First-principles data

| crystal | symmetry | case | functional | remark | result |
|---|---|---|---|---|---|
| Si | - | pair made of the Co interstitial and Zn at a substitutional site (Co_i–Zn_Si), charge 0, spin 1/2, about Cs symmetry, nucleus: Si with 3 Si at 2.33 to 2.37 Å, 1 Zn at 2.44 Å and 1 Co at 2.64 Å, 2.64 Å from the atom with the most spin, mean of 2 alike | PBEsol on HSE06 geometries | the ground state is unsure; may be spin-contaminated | net unpaired spin inside the atomic Voronoi polyhedron 0.044 electrons |
| 4H-SiC | P63mc | Mg on Si's site next to interstitial O, 4H polytype, charge +1, spin 1/2, on the quasi-cubic site of Si, about C1 symmetry, nucleus: C with 3 Si at 1.86 to 1.87 Å and 1 Mg at 2.10 Å, with the most spin | r2SCAN on HSE06 geometries | - | net unpaired spin inside the atomic Voronoi polyhedron 0.488 electrons |
| zinc-blende SiGe | - | Se incorporated on the Si sublattice (Se_Si), an ordered alloy, charge +1, spin 1/2, about Td symmetry, nucleus: Ge with 4 Si at 2.40 Å, 6.6 Å from the atom with the most spin, mean of 12 alike | DD-PBE0 on HSE06 geometries | - | net unpaired spin inside the atomic Voronoi polyhedron 0.001 electrons |
| bixbyite Y2O3 | - | pair made of an Y vacancy and Hf incorporated on the Y sublattice (V_Y–Hf_Y), charge -1, spin 1/2, on the Y site with 6 O at a mean 2.28 Å and the Y site with 6 O at a mean 2.28 Å, about C1 symmetry, nucleus: Y with 6 O at 2.23 to 2.32 Å, 2.3 Å from the atom with the most spin | r2SCAN on HSE06 geometries | this charge is never the stable one | net unpaired spin inside the atomic Voronoi polyhedron -0.008 electrons |
| HfZrO4 | Pc, no. 7 | pair made of an O vacancy and Ga incorporated on the Hf sublattice (V_O–Ga_Hf), polar orthorhombic phase, Hf and Zr in alternate (001) planes, charge -2, spin 1/2, on the O site with 2 Hf and 1 Zr at a mean 2.11 Å, about C1 symmetry, nucleus: Zr with 7 O at 2.04 to 2.25 Å, 3.52 Å from the atom with the most spin | PBEsol on HSE06 geometries | - | net unpaired spin inside the atomic Voronoi polyhedron 0.019 electrons |
| β-Si3N4 | - | Ag incorporated on the Si sublattice (Ag_Si), charge -2, spin 1/2, about Cs symmetry, nucleus: Ag with 4 N at 2.04 to 2.09 Å, part of the defect and with the most spin | DD-PBE0 on HSE06 geometries | - | net unpaired spin inside the atomic Voronoi polyhedron 0.423 electrons |
| GaN | - | Ir incorporated on the Ga sublattice (Ir_Ga), charge -1, spin 3/2, about C3v symmetry, nucleus: Ga with 4 N at 1.93 to 1.95 Å, 6.38 Å from the atom with the most spin, mean of 6 alike | PBEsol on HSE06 geometries | - | net unpaired spin inside the atomic Voronoi polyhedron 0.002 electrons |
| C | Fd-3m, no. 227 | Pt at a substitutional site (Pt_C), charge +1, spin 1/2, about C3v symmetry, nucleus: C with 4 C at 1.52 to 1.54 Å, 3.65 Å from the atom with the most spin, mean of 3 alike | r2SCAN on HSE06 geometries | - | net unpaired spin inside the atomic Voronoi polyhedron 0.009 electrons |
| cassiterite (SnO2) | - | Mn incorporated on the Sn sublattice (Mn_Sn), charge 0, spin 3/2, about D2h symmetry, nucleus: Mn with 6 O at 1.94 to 1.96 Å, part of the defect and with the most spin | HSE | - | net unpaired spin inside the atomic Voronoi polyhedron 3.064 electrons; local s-channel spin population (PAW-sphere projection) 0.018 electrons; site-projected net spin of p character (PAW sphere) 0.030 electrons; integrated d spin density inside the atomic PAW sphere 3.017 electrons |
| MgO | - | Rh incorporated on the Mg sublattice (Rh_Mg), charge 0, spin 1/2, about D4h symmetry, nucleus: Rh with 6 O at 2.12 to 2.28 Å, part of the defect and with the most spin | HSE | - | net unpaired spin inside the atomic Voronoi polyhedron 0.780 electrons; local s-channel spin population (PAW-sphere projection) 0.003 electrons; site-projected net spin of p character (PAW sphere) -0.001 electrons; integrated d spin density inside the atomic PAW sphere 0.774 electrons |
| quartz (SiO2) | P3221, no. 154 | pair made of S incorporated on the O sublattice and Hf incorporated on the Si sublattice (S_O–Hf_Si), charge -1, spin 1/2, about C1 symmetry, nucleus: Hf with 3 O at 1.94 to 1.97 Å and 1 S at 2.42 Å, part of the defect and with the most spin | DD-PBE0 on HSE06 geometries | this charge is never the stable one | net unpaired spin inside the atomic Voronoi polyhedron 0.427 electrons |
| monoclinic HfO2 | - | pair made of N incorporated on the O sublattice and Ca incorporated on the Hf sublattice (N_O–Ca_Hf), charge 0, spin 1/2, on the O site with 3 Hf at a mean 2.08 Å, about C1 symmetry, nucleus: Hf with 7 O at 2.07 to 2.24 Å and 1 N at 2.28 Å, 2.28 Å from the atom with the most spin | PBEsol on HSE06 geometries | - | net unpaired spin inside the atomic Voronoi polyhedron -0.008 electrons |